First-principles data

Formula & Symmetry & Functional & ΔH$_{f}$ [eV per atom] \\
\hline
MoWGe4 & Cmmm & r2SCAN+SOC & 0.02 \\
monoclinic BaAg$_{2}$SiS$_{2}$Te$_{2}$ & C2 & r2SCAN+SOC & -0.84 \\